Computed values

Ru(0001) (clean surface), reaction CoCp2 → C10H9Co* + H* (by C-H scission; CoCp2 = bis(cyclopentadienyl)cobalt) at a full inhibitor layer of acetic acid (bound by AcOH → C2H3O2* + ½ H2; 7.6 per nm²), less one molecule per cell,, 1.57 nm² cell; r2SCAN+rVV10; Bader charge of the reacting Ru atom at the transition state 0.21 e; Bader charge of the reacting C atom at the transition state -0.20 e; Bader charge of the reacting H atom at the transition state -0.05 e